{"compound": "ZrSeS", "space_group": "P2_1/m, no. 11", "system": "at a temperature of 600 K", "method": "r2SCAN+rVV10", "median group velocity of heat-carrying phonons along the direction of highest thermal conductivity [km/s]": 2.5, "median relaxation time τ of the heat carriers in the direction of maximum thermal conductivity [ps]": 7.5}
{"compound": "Sr2Ni(BO3)2", "space_group": "C2/m", "system": "at 300 K", "method": "r2SCAN+U", "median heat-carrier MFP [nm]": 19, "median speed of heat-carrying phonons [km/s]": 3.0, "median phonon lifetime (heat-carrying modes) [ps]": 4.9}
{"compound": "YSc3O6 (yttrium scandium oxide)", "space_group": "P2_1/m, no. 11", "method": "r2SCAN meta-GGA", "hole effective mass in the Fröhlich model [m_0]": 1.6, "Fröhlich-model mass m* of conduction electrons [m_0]": 1.1}
{"compound": "Ba2HI2F", "space_group": "P-4m2, no. 115", "system": "at a temperature of 600 K", "method": "r2SCAN+rVV10", "upper cut-off frequency enclosing 50% of the integrated spectral thermal conductivity κ(ω) for 100 nm grains [cm⁻¹]": 50, "upper cut-off frequency enclosing 90% of the integrated spectral thermal conductivity κ(ω) for 100 nm grains [cm⁻¹]": 86}
{"compound": "Mg3MoN4 (magnesium molybdenum nitride)", "space_group": "C2/m, no. 12", "system": "electron transport", "method": "HSE06 + SOC", "maximum power factor divided by relaxation time at room temperature with a Seebeck coefficient magnitude of at least 100 μV/K [×10¹⁰ W/(m K² s)]": 5.9}
{"compound": "CuAl2Cr3Se8", "space_group": "R3m", "method": "r2SCAN meta-GGA", "formation energy per atom [eV atom⁻¹]": -0.86}
{"compound": "Cu2InGaSe4 (copper indium gallium selenide)", "space_group": "I-4, no. 82", "system": "electron transport", "method": "HSE06 + SOC", "Seebeck coefficient S at room temperature and doping concentration 1e+18 cm⁻³ [μV/K]": -209, "Seebeck coefficient S at room temperature and doping concentration 1e+19 cm⁻³ [μV/K]": -70}
{"compound": "TlPrTe2", "space_group": "R-3m", "system": "holes", "method": "r2SCAN + SOC", "remark": "The undoped crystal's own electrons and holes change the coefficient by 10 μV/K or more up to 10¹⁸ per cm³ at 900 K, and the second set's often at heavier doping and lower temperature too. Those values hang on the gap, and on giving electrons and holes the same relaxation time. r2SCAN usually makes a gap too narrow. In the DFT code and without spin-orbit coupling, HSE06 gives these bands a gap of 0.95 eV", "Seebeck coefficient S at room temperature and doping concentration 1e+18 cm⁻³ [μV/K]": 290, "Seebeck coefficient S at room temperature and doping concentration 1e+19 cm⁻³ [μV/K]": 119, "Seebeck coefficient S at room temperature and doping concentration 1e+20 cm⁻³ [μV/K]": 36}